| compound | symmetry | system | theory | result |
|---|---|---|---|---|
| monoclinic CaRbBrI₂(010) | P2₁/m | 6.9 Å film | DFT-r2SCAN | ionization energy 6.2 eV |
| B11 AgTi | - | Zr(Ti), 1 in 16 | DFT-r2SCAN | density of states within about 0.4 eV of the Fermi level 0.520 states/eV per atom |
| ZrTi3V2Si6 | Pm | neutral N interstitial, 24-atom cell | SCAN+rVV10 | density of states within about 0.4 eV of the Fermi level 0.578 states/eV per atom |
| tetragonal AlGa₂AgLa | I4̄m2 | - | DFT-PBEsol | density of states within about 0.2 eV of the Fermi level 0.255 states/eV per atom |